| Formula | Symmetry | System | Functional | Remark | Result | lab value |
|---|---|---|---|---|---|---|
| InSb | P4/mmm | started as Cmmm | GGA-PBEsol | - | enthalpy of formation 0.08 eV/atom | InSb (cubic, F-43m): formation enthalpy = -30.5 kJ/mol (298 K) |
| TaPI | P-6m2 | sheared by +3% between the [11-20] and [1-100] axes | PBE+D3(BJ) | - | D(E) averaged from about 0.4 eV below to about 0.4 eV above E_F 0.583 states/eV per atom; elastic strain energy 3.073 meV/atom; τ_shear 1.496 GPa | - |
| trisodium arsenide | P6₃/mmc | constrained to the Na₃Sb lattice | r²SCAN | without LO-TO splitting | highest optical phonon frequency at Γ 179 1/cm | - |
| PbGeSiO₆ | P2 | - | r²SCAN | - | density 4.247 g/cm^3; mean nearest-neighbor separation 1.702 Å; lattice parameter a 5.409 Å; b-axis lattice constant 6.008 Å; cell length c 5.516 Å; lattice angle β of the conventional cell 118.2 degrees | - |
| In₂GaP₃ (indium gallium phosphide) | Imm2 | +1.5% strain along the [100] axis, no transverse cell relaxation | GW (G0W0@PBEsol) | - | theoretical energy band gap 1.56 eV | - |
| BaSrRu₂O₆ (barium strontium ruthenium oxide) | P4/mmm | - | SevenNet-0 (machine-learned potential) | - | bulk modulus B 142 GPa | - |
| CdTe₅ (cadmium telluride) | Pmna | uniaxial [010] strain of +1% | r2SCAN+D3(BJ)-ATM | - | D(E) averaged from about 0.4 eV below to about 0.4 eV above E_F 0.480 states/eV per atom | - |
| FePd₆Ag intermetallic | P4/mmm | - | DFT-LDA | - | D(E) averaged from about 0.2 eV below to about 0.2 eV above E_F 1.082 states/eV per atom; degree of spin polarisation around E_F -26.09 %; max. atomic spin moment m_s 3.188 μB | - |
| BaSrO2 | R-3m | -3% biaxial strain in the (0001) plane | PBEsol+D3(BJ) | without LO-TO splitting | highest optical phonon frequency at Γ 444 1/cm | - |
| Zr₂NbCN₂ | P-3m1 | - | GGA-PBEsol | - | D(E) averaged from about 0.2 eV below to about 0.2 eV above E_F 0.329 states/eV per atom | - |
| TaVSe₅ (tantalum vanadium selenide) | Pm | - | PET-MAD-S 1.6 (machine-learned potential) | - | lowest zone-centre optic mode frequency (negative when imaginary) 21.59 1/cm | - |
| Hf₂Cr₃CN₄ | R-3m | constrained to the Hf₂Ti₃CN₄ lattice | r²SCAN | - | net magnetization 0.87 μB/atom | - |
| LiCuB2C2 | Imm2 | - | PET-OMAD-S (machine-learned potential) | - | modulus of rigidity (Hill average) 79.05 GPa; Hill-averaged Young's modulus 204.0 GPa; polycrystalline Poisson's ratio ν (Hill average) 0.290; longitudinal wave speed c_L in a polycrystal 8.212 km s⁻¹; shear sound speed (polycrystalline) 4.465 km s⁻¹; Debye temperature from elastic constants 738.3 K | - |
| Nb₂S₃Se | P-6m2 | P-6m2-type order, 15% pairs of dissimilar atoms | r²SCAN | doubtful: it includes the strain energy of another functional's geometry | enthalpy of formation -1.15 eV/atom | - |
| CuCo₇ intermetallic | Cmm2 | - | PET-OMat-S (machine-learned potential) | without LO-TO splitting | highest optical phonon frequency at Γ 278 1/cm | - |
| B2NP | P3m1 | - | B3PW91 | - | theoretical energy band gap 1.61 eV | - |
| ZrGa intermetallic | Pnma | - | GGA-PBEsol | - | D(E) averaged from about 0.2 eV below to about 0.2 eV above E_F 0.559 states/eV per atom | - |
| Zn₄SSe₃ | Pm | - | PET-MAD-S 1.6+D3(BJ) (machine-learned potential) | - | atomic volume 21.6 A^3/atom | - |
| PtIrSi (platinum iridium silicide) | F-43m | - | GGA-PBEsol | - | atomic volume 14.9 A^3/atom | - |
| ScAlN₂ (scandium aluminum nitride) | I-42d | - | PET-MAD-S 1.6+D3(BJ) (machine-learned potential) | - | atomic volume 12.2 A^3/atom | - |
| HfTiGe₂Si₂ | F222 | - | r²SCAN | doubtful: it includes the strain energy of another functional's geometry | enthalpy of formation -0.41 eV/atom | - |
| nickel monoselenide | P4₂/mmc | uniaxial [001] strain of +3% | DFT-LDA | - | mean magnitude of the group velocity on the Fermi surface 2.035 10⁵ m/s | - |
| GaAlBN₃ | P3m1 | P = 2.5 GPa | GGA-PBE | - | hole effective mass (harmonic mean over directions) 0.581 m_e | - |
| In₂GaAlO₆ (indium gallium aluminum oxide) | Cm | (001) biaxial strain, ε_∥ = +3%, ε_⊥ = 0 | GGA-PBE | doubtful | hole effective mass (harmonic mean over directions) 2.182 m_e | - |